## tetragonal (P42/nmc) HfO2 with Sn on 6.25% of the cation sites, clamped to the polar phase's (111) plane at 0% biaxial strain, in its own lowest orientation, one quasi-random Hf30Sn2O64 cell
PBEsol results
remark: not checked against measurements; the tetragonal cell is distorted, and is tetragonal only on average
smallest of the three pseudocubic lattice parameters: 5.058 Å
intermediate pseudocubic lattice parameter: 5.066 Å
longest pseudocubic lattice constant: 5.202 Å

## Sb-doped m-ZrO2 (P21/c), 12.5 cat% Sb, with 3.12% compensating O vacancies, zero stress, one Zr28Sb4O62 special quasirandom structure (SQS)
PBEsol results
remark: not checked against measurements
smallest of the three pseudocubic lattice parameters: 5.169 Å
intermediate pseudocubic lattice parameter: 5.196 Å
longest pseudocubic lattice constant: 5.381 Å